## pristine copper (111) substrate, surface Cu atom (bonded to 9 Cu, and to As of the adsorbate; level with the adsorbate-free surface's top heavy atom) beside intact adsorbed AsCl3, surface concentration Γ = 1.14 nm⁻²
PBEsol ΔSCF on r2SCAN+rVV10 geometries results
remark: its lab check passed, but had no case like this; at best metastable, as a reacted form is lower
Cu 2p3/2 core-level binding energy relative to EF (calibrated against one experimental peak): 933.18 eV
EB(Cu 2p3/2) − EB(substrate Cu 2p3/2): 0.36 eV